Simulation summary

DD-PBE0 on HSE06 geometries predicts that the point defect F_O in monoclinic ZrO2 (charge 0, spin 1/2, on the O site with 3 Zr at a mean 2.09 Å, about C1 symmetry, nucleus: Zr with 7 O at 2.06 to 2.25 Å, 3.41 Å from the atom with the most spin) has a Voronoi spin population of the atom of 0.034 electrons.

r²SCAN+rVV10 predicts that SiCl4 on the hydroxylated (111) surface of cubic bixbyite In2O3, 3.4 bridging OH nm⁻² (coverage 0.56 per nm², reacted: split into SiCl3 (on O) and Cl (on In), 1 Si-Cl bond opened) (remark: not checked against measurements; other products may be lower) has a reactive adsorption energy relative to the gas-phase molecule (negative = exothermic) of -2.89 eV.

r²SCAN predicts that B_Si–Ni_i in c-Si (μ_tot(q = 0) = 1 μB, μ_tot(q = -1) = 0 μB) (remark: such energies were too low in their lab check) has a photon energy of vertical emission on electron capture at charge 0, if radiative of 0.47 eV and a vertical excitation energy from the VBM to the defect level, initial charge state 0 of 0.30 eV.

HSE predicts that the point defect H_O in cubic Y2O3 (remark: the host's gap may be too narrow; this method missed its lab check) has a transition level ε(1+/1-) measured from the VBM of 4.92 eV and a transition level ε(1+/1-) measured down from the CBM of 0.73 eV.

HSE06 on r²SCAN geometries predicts that an O atom (neighbours Ga at 1.84 Å (which has 4 O), Zn at 1.88 Å (3 O), In at 2.12 Å (5 O); 2.65 Å from the defect) at interstitial H (charge 0; as H on metal; nearest metals Zn at 1.6 Å, Ga at 3.5 Å, Ga at 4.1 Å, Ga at 4.2 Å and In at 4.4 Å) in low-density a-InGaZnO4 model with ρ = 4.75 g·cm⁻³ (remark: a learned potential made the glass; this form is never the stable one in HSE06) has an atomic s spin population ρs in the PAW sphere of 0.006 electrons and a p-projected spin density integrated over the atomic PAW sphere of 0.149 electrons.

HSE predicts that the point defect Co_i in alpha-AlF3 (R-3c) (remark: a lower state may be missing; less sure for a partly filled d or f shell; the host's gap may be too narrow; this method missed its lab check) has a transition level ε(2+/1+) measured from the VBM of 5.46 eV, a transition level ε(2+/1+) measured down from the CBM of 5.08 eV, a transition level ε(1+/1-) measured from the VBM of 8.90 eV and a transition level ε(1+/1-) measured down from the CBM of 1.63 eV.

r²SCAN predicts that the 24 Zn atoms in non-crystalline In–Ga–Zn oxide with [In]:[Ga]:[Zn] = 1:3:2 (defect-free quenched configuration #7) (remark: such values missed their lab check; a learned potential made the glass) has an absolute zinc-67 quadrupolar coupling C_Q averaged over all zinc atoms of 23.6 MHz, an average absolute nuclear quadrupole coupling constant (C_Q) of ⁶⁷Zn for the 21 sites with 4-fold oxygen coordination of 24.7 MHz and an average absolute nuclear quadrupole coupling constant (C_Q) of ⁶⁷Zn for the 3 sites with 5-fold oxygen coordination of 16.5 MHz.

r²SCAN+rVV10 gives the reaction O-[C5H13O2Si]* + Hf(NEtMe)4 → O-Hf(NEtMe)3* + [C5H13O2Si]NEtMe* (Hf(NEtMe)4 = tetrakis(ethylmethylamido)hafnium) at a full inhibitor layer of trimethoxy(propyl)silane (bound by Si(nPr)(OMe)3 + H* → SiC5H13O2* + CH4O; 2.5 per nm²), less one molecule per cell, on amorphous HfO2 with 6.7 OH per nm² (1.19 nm² cell) (remark: not checked against measurements; an unconfirmed saddle; one patch of a glass that a learned potential made) an ETS − E(separated reactants) of 0.80 eV.

r²SCAN with HSE06 band edges gives the point defect O_i in beta-Si3N4 (remark: a lower state may be missing; a charge may not be stable; the carriers may be the host's own) a most positive stable charge of 1 e.

rev-vdW-DF2 gives CCHCHCCCH2CH2CO adsorbed on Ir(211) (remark: this method missed its lab check) a formation energy taking CH4(g), H2O(g) and H2(g) as reference states of 6.65 eV.

r²SCAN molecular dynamics predicts that the recoil ejection of N from the surface of bare AlN(10-10) (kick along the outward normal to the N atom, which has 3 N-Al bonds to the surface and is outermost, 0.93 nm² cell at 0 K, one trajectory after a recoil of 11.28 eV) has an out-of-plane kinetic energy of the nitrogen atom at 4.4 fs of 9.94 eV, an out-of-plane kinetic energy of the nitrogen atom at 9.35 fs of 6.86 eV, an out-of-plane kinetic energy of the nitrogen atom at 14.42 fs of 4.14 eV, an out-of-plane kinetic energy of the nitrogen atom at 21.83 fs of 3.19 eV, an out-of-plane kinetic energy of the nitrogen atom at 30.13 fs of 2.39 eV and an out-of-plane kinetic energy of the nitrogen atom at 39.3 fs of 1.80 eV.

r²SCAN+rVV10 predicts that BCl3 adsorbed on bare Pd(111) (coverage 0.95 per nm², intact) has a deformation energy of the surface of 0.06 eV, an adsorbate strain energy (distortion/interaction analysis) of 1.18 eV, an adsorbate-surface interaction energy relative to the deformed fragments of -2.85 eV, a non-local van der Waals contribution to the adsorption energy of -0.53 eV, a ZPE change on adsorption of -0.01 eV and a highest harmonic ν̃ of the adsorbate of 649 1/cm.